First-principles data

With PBE, we obtain for TiSi<sub>2</sub>O<sub>6</sub> (C222, orthorhombic) (P2 ordering, 33% unlike pairs) (remark: doubtful: it includes the strain energy of another functional's geometry) an energy relative to the C222 ordering with 67% unlike pairs of 14.37 meV atom⁻¹.